DFT results

rutile TiO2, substitutional mercury on the titanium site (Hg(Ti)), μ_tot(q = -1) = 1 μB, μ_tot(q = -2) = 0 μB by r2SCAN + one-dimensional multiphonon theory with HSE06 coupling (remark: one charge is never the lowest (negative U); depends on the cell's size; such values missed their lab check badly, and real capture can be far faster) -> direct multiphonon capture cross-section at 300 K (electron capture at charge -1) 2.4e-20 cm²